First-principles data

Task: estimate the r²SCAN result for the point defect V(Ba)[0] in BaNb₇O₉ (space group P4/mmm) (Ba-rich chemical potentials).
Answer: formation energy 4.1 eV

Task: estimate the r²SCAN result for the point defect V(Al)[0] in Co₂FeAl (space group Fm3̄m) (Al-rich chemical potentials) (remark: ends as Co on Al's site beside a vacancy of Co).
Answer: formation energy 2.9 eV

Task: estimate the r²SCAN result for a neutral B vacancy in ScIr3B2 (space group P6/mmm) (B-rich) (remark: Another defect let the crystal relax to a form that is 3 meV per atom lower, so the crystal may be unstable, though in a metal so small a gain may come from the sampling of k-points).
Answer: formation energy -0.2 eV

Task: estimate the r²SCAN result for a neutral B vacancy in Sr2BN2Cl (space group Pnma) (B-rich).
Answer: formation energy 5.0 eV

Q: What does r2SCAN+rVV10 give for the point defect V(Ba)[0] in BaNiO3-type barium zirconium selenide (Ba-rich chemical potentials) (remark: Another defect let the crystal relax to a form that is 21 meV per atom lower, so the crystal is unstable at 0 K, and these numbers are for the undistorted form)?
A: The formation energy is 6.6 eV.

Q: What does r²SCAN give for the point defect v(V)[0] in gallium vanadate (space group C2/m) (V-rich chemical potentials)?
A: The formation energy is 11.8 eV.

Task: estimate the r²SCAN result for the point defect V(O)[0] in Ca₂Ti₃O₈ (space group C2/m) (4i site at (0.1, 0, 0.41), O-rich conditions).
Answer: formation energy 6.0 eV

Q: What does r²SCAN give for the point defect V(O)[0] in Ti₃Sn₂O₁₀ (space group Cmm2) (in the oxygen-rich limit, 4e position at fractional coordinates 0, 0.19, 0.9)?
A: The formation energy is 4.2 eV.

Q: What does r²SCAN give for a neutral Zn vacancy in Ti3ZnO (space group Cmcm) (Zn-rich)?
A: The formation energy is 2.3 eV.

Task: estimate the r²SCAN result for a neutral Mo vacancy in Mg3MoN4 (space group Pmn21) (Mo-rich).
Answer: formation energy 8.8 eV

Q: What does r²SCAN give for the point defect V(Al)[0] in SrAcAl₃O₇ (space group Cmm2) (in the aluminum-rich limit, 4e position at fractional coordinates 0, 0.14, 0.53)?
A: The formation energy is 11.8 eV.

Q: What does r²SCAN give for the point defect V(Zn)[0] in γ-Ir₂Zn₁₁ (Zn-rich chemical potential, lattice site 8c, frac. coords. [0.39, 0.39, 0.39])?
A: The formation energy is 0.9 eV.

Task: estimate the r²SCAN result for the point defect V(Rh)[0] in Heusler Rh₂MnAl (Rh-rich chemical potentials).
Answer: formation energy 1.9 eV

Q: What does r²SCAN give for the point defect V(Bi)[0] in Bi₃IrO₇ (space group P1̄) (2i site at (0.24, 0.56, 0.36), Bi-rich conditions)?
A: The formation energy is 3.8 eV.

Q: What does r²SCAN give for a neutral C vacancy in Zr2V2C3 (space group C2/m) (site 2a at 0 0 0, C-rich)?
A: The formation energy is 2.3 eV.

Task: estimate the r²SCAN result for the point defect V(Ni)[0] in CaNi₂Si (space group P6₃/mmc) (Ni-rich chemical potentials).
Answer: formation energy 0.9 eV

Task: estimate the r²SCAN result for the point defect V(Ga)[0] in InGaN₂ (space group Pmc2₁) (Ga-rich chemical potentials).
Answer: formation energy 6.9 eV

Task: estimate the r²SCAN result for a neutral O vacancy in TiSnO4 (space group Cmmm) (site 4g at 0.3 0 0, O-rich).
Answer: formation energy 4.2 eV

Q: What does r2SCAN+rVV10 give for a neutral Zn vacancy in MgZnSe2 (space group Pmn21) (Zn-rich)?
A: The formation energy is 4.2 eV.

Q: What does r²SCAN give for the point defect V(Al)[0] in Fe₂Al₃Si (space group Fd3̄m) (Al-rich chemical potentials) (remark: ends as Fe on Al's site beside a vacancy of Fe)?
A: The formation energy is 1.1 eV.

Task: estimate the r²SCAN result for the point defect V(S)[0] in AgCo₂S₄ (space group Fd3̄m) (S-rich chemical potentials).
Answer: formation energy 1.7 eV

Task: estimate the r²SCAN result for the point defect V(O)[0] in Cu₂UO₂(PO₄)₂ (space group C2/m) (4i site at (0.09, 0, 0.84), O-rich conditions).
Answer: formation energy 3.1 eV

Task: estimate the r²SCAN result for the point defect V(O)[0] in Cu₂Nb₈O₂₁ (space group C2/m) (Wyckoff position 8j (0.23, 0.32, 0.89), O-rich limit).
Answer: formation energy 4.4 eV

Task: estimate the r2SCAN+rVV10 result for the point defect V(As)[0] in AsSe₂ (space group C2) (As-rich chemical potential, lattice site 4c, frac. coords. [0.13, 0, 0.44]) (remark: ends as Se on As's site beside a vacancy of Se).
Answer: formation energy 1.5 eV

Task: estimate the r²SCAN result for a neutral As vacancy in InGa7As8 (space group F-43m) (site 16e at 0.13 0.13 0.13, As-rich).
Answer: formation energy 2.9 eV

Task: estimate the r²SCAN result for the point defect V(Al)[0] in Al₂AsP (space group P4̄m2) (Al-rich chemical potentials).
Answer: formation energy 5.0 eV

Task: estimate the r²SCAN result for the point defect V(Nb)[0] in Nb₂AlC MAX phase (space group P6₃/mmc) (Nb-rich chemical potentials).
Answer: formation energy 4.0 eV

Task: estimate the r²SCAN result for the point defect V(Ta)[0] in TaMnGe (space group P6̄2m) (Ta-rich chemical potentials).
Answer: formation energy 2.0 eV

Q: What does r²SCAN give for the point defect V(Zr)[0] in AlB2-type zirconium diboride (Zr-rich chemical potentials)?
A: The formation energy is 5.5 eV.

Q: What does r²SCAN give for the point defect V(Au)[0] in Sc₃AgAu₂ (space group P4/mmm) (Au-rich chemical potentials)?
A: The formation energy is 2.1 eV.

Task: estimate the r²SCAN result for a neutral Mo vacancy in Mo3RhB3 (space group Cmcm) (site 8f at 0 0.29 0.11, Mo-rich).
Answer: formation energy 2.6 eV

Q: What does r2SCAN+rVV10 give for the point defect V(Te)[0] in CuHg₂GaTe₄ (space group I4̄2m) (Te-rich chemical potentials) (remark: ends as Hg on Te's site beside a vacancy of Hg)?
A: The formation energy is 1.7 eV.